Ru(acac)2(CO)2 adsorbed on Ru(0001) precovered with 5.0 O per nm², 1.59 nm² cell, acac: acetylacetonate; r²SCAN+rVV10//rev-vdW-DF2 (remark: the same calculation in rev-vdW-DF2 missed its lab check on clean surfaces); ΔE_ads (negative for stable adsorption): -3.31 eV; change in adsorbate binding energy from the clean surface (positive = weakened, negative = strengthened): 0.39 eV
TiF4 adsorbed on Al-terminated γ-TiAl(110) precovered with 6.6 C2H5 per nm², slab cell with a surface area of 1.37 nm²; optB88-vdW//rev-vdW-DF2 (remark: the same calculation in rev-vdW-DF2 missed its lab check on clean surfaces; the surface itself rearranges; the layer rearranges into a higher form than its reference, and a lower one may exist; may include a further rebuilding of the surface); ΔE_ads (negative for stable adsorption): -0.20 eV; change in adsorbate binding energy from the clean surface (positive = weakened, negative = strengthened): 2.45 eV
Co(CH2CHCH2)(CO)3 adsorbate on the Co/Si-terminated CoSi(100) slab with a pre-existing Si adlayer of 14.1 atoms nm⁻², slab cell with a surface area of 1.56 nm²; rev-vdW-DF2 (remark: this method missed its lab check on clean surfaces; the surface itself rearranges); ΔE_ads (negative for stable adsorption): -0.93 eV
SiH3Cl adsorbed on the PF3-precovered (2.6 nm⁻²), Ni/Si-terminated NiSi(111) surface, slab cell with a surface area of 1.16 nm²; optB88-vdW//rev-vdW-DF2 (remark: the same calculation in rev-vdW-DF2 missed its lab check on clean surfaces; an adsorbed state may be short-lived); ΔE_ads (negative for stable adsorption): -0.46 eV; change in adsorbate binding energy from the clean surface (positive = weakened, negative = strengthened): -0.05 eV